When GaInCr4N2 (P-6m2) is calculated with r2SCAN, the field gradient Vzz (In) is -16.2 ×10²¹ V/m², the field gradient's asymmetry (In) is 0.11, the quadrupole coupling size (In) is 302 MHz, the highest NQR line (In) is 50.2 MHz, the field gradient Vzz (Ga) is -12.9 ×10²¹ V/m² and the field gradient's asymmetry (Ga) is 0.18.